DFT results

yttrium lutetium tantalum sulfide (YLuTa2S8) (P2/m, monoclinic), 2 + 2 superlattice
functional: BEEF-vdW
ΔEf: -1.40 eV/atom

In4SbAs2P (Cm), 1 + 1 superlattice
functional: PET-OMat-S (machine-learned potential)
arithmetic mean of the Voigt and Reuss shear moduli: 23.30 GPa
VRH Young's modulus: 59.87 GPa
highest phonon frequency at q = 0 for the cell used in the calculation: 274.2 cm-1
VRH Poisson's ratio: 0.285
calculated Vickers hardness (empirical relation): 3.518 GPa
polycrystalline longitudinal elastic wave velocity vl: 3.868 km/s

intermetallic NiCo3Al2 (P4/mmm, tetragonal)
functional: PET-OMat-S (machine-learned potential)
elastic stiffness constant C44: 142.2 GPa
highest phonon frequency at q = 0 for the cell used in the calculation: 370.9 cm-1
VRH Poisson's ratio: 0.293
polycrystalline longitudinal elastic wave velocity vl: 6.380 km/s
transverse sound velocity vt of the polycrystalline aggregate: 3.452 km/s
θD from the mean sound velocity: 509.4 K

CdBr2 (cadmium bromide), atomically thin sheet, two layers, parallel, Br over a deeper Br
functional: PBEsol+D3
VBM depth below vacuum: 7.32 eV

CoSi (cobalt monosilicide) (Pnma, orthorhombic)
functional: MACE-MPA-0 (machine-learned potential)
ΔEf: -0.52 eV/atom
experimental value: CoSi (P213): formation enthalpy = -100 kJ/mol (298 K)

Sc6BC (P2/m, monoclinic), 1 + 1 superlattice
functional: MGGAC
remark: doubtful: the average over energy may be far from the value at the Fermi level itself, and can even change the other way
D(E) averaged from about 0.4 eV below to about 0.4 eV above EF: 0.895 states/eV per atom

W4B3C3 (Amm2), 1 + 1 superlattice
functional: HSE06
remark: doubtful: the cells may differ in a second way, such as a distortion that only some of them made, so their differences needn't come from the stated change
D(E) averaged from about 0.4 eV below to about 0.4 eV above EF: 0.282 states/eV per atom

CVMo (P-3m1, trigonal), 4 + 4 superlattice
functional: AM05
D(E) averaged from about 0.4 eV below to about 0.4 eV above EF: 0.547 states/eV per atom

BaC2 (barium carbide) (C2/m, monoclinic)
functional: PET-OMat-S+D3(BJ) (machine-learned potential)
average volume per atom: 23.2 Å^3/atom

Sc4FeCo (I422)
functional: OFR2
D(E) averaged from about 0.4 eV below to about 0.4 eV above EF: 1.125 states/eV per atom

TaCoPtAl (Pmma)
functional: PBEsol+DMFT
largest paramagnetic-state d-shell local moment at long times: 0.267 μB
instantaneous d-shell moment (maximum over sites): 1.487 μB
quasiparticle mass enhancement: 1.250

intermetallic Sc2NiPd (P4/mmm, tetragonal), 2 + 2 superlattice
functional: SevenNet-l3i5 (machine-learned potential)
ΔEf: -0.71 eV/atom